Simulation summary

Calculations on the etch reaction YF3(s) + 2 HCl(g) → YFCl2(g) + 2 HF(g) of bulk YF3 in Pnma with RPBE//r²SCAN+rVV10 (remark: only r2SCAN+rVV10 has a lab check's verdict) yield a ΔE<sub>rxn</sub> per atom removed (overall reaction) of 2.76 eV.
With HSE06-D3(BJ)//r²SCAN+rVV10, we obtain for the reaction Zn* + 2 F* + 2 CO(g) → Zn vacancy + ZnF2(CO)2(g) at a top Zn atom (originally bonded to 4 F and 1 O) on fluorinated wurtzite ZnO (10-10) surface with an F coverage of 11.9 nm⁻² (1.34 nm² slab cell) (remark: not checked against measurements; the surface is metastable, as it has a lower form) a ΔE<sub>rxn</sub> per atom removed (overall reaction) of 2.16 eV.
With rev-vdW-DF2//r²SCAN+rVV10, we obtain for the reaction Zn* + 2 F* + Zn(C2H5)2(g) → Zn vacancy + 2 ZnF(C2H5)(g) at a top Zn atom (originally bonded to 5 F) on (110)-oriented ZnF<sub>2</sub> surface (1.65 nm² slab cell) (remark: r2SCAN+rVV10 missed its lab check on which materials etch) a ΔE<sub>rxn</sub> per atom removed (overall reaction) of 2.46 eV.
Calculations on the reaction Al* + 3 F* + Hacac(g) → Al vacancy + AlF2(acac)(g) + HF(g) at a top Al atom (originally bonded to 5 F) on amorphous-state AlF<sub>3</sub> (1.39 nm² slab cell) with RPBE//r²SCAN+rVV10 (remark: r2SCAN+rVV10 missed its lab check on which materials etch; one site of one small amorphous model) yield a ΔE<sub>rxn</sub> per atom removed (overall reaction) of 1.54 eV.
With rev-vdW-DF2//r²SCAN+rVV10, we obtain for the reaction Al* + 3 F* + Sn(acac)2(g) → Al vacancy + AlF2(acac)(g) + SnF(acac)(g) at a top Al atom (originally bonded to 2 O and 2 F) on amorphous Al2O3 with 7.2 F per nm² (1.11 nm² cell) (remark: r2SCAN+rVV10 missed its lab check on which materials etch; one patch of a glass that a learned potential made; the surface is metastable, as it has a lower form) a ΔE<sub>rxn</sub> per atom removed (overall reaction) of 1.46 eV.
With HSE06-D3(BJ)//r²SCAN+rVV10, we obtain for the reaction Ni* + 2 Cl* + H2O(g) → Ni vacancy + NiCl(OH)(g) + HCl(g) at a top Ni atom (originally bonded to 5 Cl) on (10-14)-oriented NiCl<sub>2</sub> surface (1.44 nm² slab cell) (remark: r2SCAN+rVV10 missed its lab check on which materials etch) a ΔE<sub>rxn</sub> per atom removed (overall reaction) of 4.15 eV.
Calculations on the reaction Zr* + 4 F* + 4 SiCl4(g) → Zr vacancy + ZrCl4(g) + 4 SiFCl3(g) at a top Zr atom (originally bonded to 6 F) on amorphous-state ZrF<sub>4</sub> (1.39 nm² slab cell) with r²SCAN+rVV10 (remark: this method missed its lab check on which materials etch; one site of one small amorphous model) yield a ΔE<sub>rxn</sub> per atom removed (overall reaction) of 1.59 eV.
Calculations on the etch reaction SrF2(s) + 2 CH4(g) → Sr(CH3)2(g) + 2 HF(g) of crystalline SrF<sub>2</sub> in Fm-3m with r²SCAN+rVV10 yield a ΔE<sub>rxn</sub> per atom removed (overall reaction) of 10.29 eV.
Calculations on the reaction In* + 3 F* + 3 HNMe2(g) → In vacancy + In(NMe2)3(g) + 3 HF(g) at a top In atom (originally bonded to 6 F) on (01-12)-oriented InF<sub>3</sub> surface (1.17 nm² slab cell) with RPBE//r²SCAN+rVV10 (remark: r2SCAN+rVV10 missed its lab check on which materials etch) yield a ΔE<sub>rxn</sub> per atom removed (overall reaction) of 5.46 eV.
Calculations on the etch reaction Mo(s) + CO(g) → Mo(CO)(g) of solid Mo in Im-3m with r²SCAN+rVV10 yield a ΔE<sub>rxn</sub> per atom removed (overall reaction) of 5.28 eV.
Calculations on the reaction Co* + 2 Cl* + HBr(g) → Co vacancy + CoClBr(g) + HCl(g) at a top Co atom (originally bonded to 5 Cl) on (10-14)-oriented CoCl<sub>2</sub> surface (1.49 nm² slab cell) with r²SCAN+rVV10 (remark: this method missed its lab check on which materials etch) yield a ΔE<sub>rxn</sub> per atom removed (overall reaction) of 2.72 eV.
With ωB97M-V//r²SCAN+rVV10, we obtain for the reaction Hf* + 4 F* + 3 CH3OH(g) → Hf vacancy + HfF(OCH3)3(g) + 3 HF(g) at a top Hf atom (originally bonded to 5 F and 1 O) on amorphous HfO<sub>2</sub> with 6.7 F/nm² (1.19 nm² slab cell) (remark: r2SCAN+rVV10 missed its lab check on which materials etch; one patch of a glass that a learned potential made; the surface is metastable, as it has a lower form) a ΔE<sub>rxn</sub> per atom removed (overall reaction) of 5.72 eV.